Calculated properties

| crystal | space group | theory | enthalpy of formation [eV per atom] | expt. |
|---|---|---|---|---|
| ThZr₂B₆ | P6/mmm | r2SCAN | -0.9 | - |
| KSrSF | P4/mmm | optB86b-vdW | -2.4 | - |
| K₂Cr₂O₇ | Cm | r2SCAN | -2.0 | K2Cr2O7 (P-1): formation enthalpy = -2045 kJ/mol (298 K) |
| Cs₂SnBr₂Cl₂ | I4/mmm | r2SCAN+rVV10 | -1.7 | - |
| RbGaH4 | P4/nmm | PBEsol | -0.2 | - |
| Lu₃Ni₄Ir₂B₃ | C2 | PBE | -0.6 | - |
| LuAg₄In | F4̄3m | r2SCAN | -0.2 | - |
| KBaBiSb₂ | Imm2 | r2SCAN+rVV10 | -0.7 | - |
| Tl₂O | R3̄m | r2SCAN | -0.7 | formation enthalpy = -178.7 kJ/mol (298 K) |
| TiVGa | Cmcm | PBE | -0.3 | - |
| SrAg₂Sn₂Te₄ | R3̄m | r2SCAN | -0.6 | - |
| NaSb(CO3)2 | R-3 | r2SCAN | -1.5 | - |
| Ti₅N₄H | R3̄m | r2SCAN | -1.7 | - |
| Rb2NaBiF6 | Fm-3m | r2SCAN | -2.8 | - |
| Mg4As2Se | Fd-3m | r2SCAN+rVV10 | -0.9 | - |
| YBCl | Cmcm | r2SCAN+rVV10 | -1.3 | - |